Simulation summary

Formula, Space group, Functional, Result
SrPb2SnTe3S, Pm, r2SCAN meta-GGA, Sr-site bond length averaged over the 6 nearest neighbours 3.256 Å
EuAuZn2Ge, I4mm, HSE06 hybrid DFT, volume 20.6 Å³/atom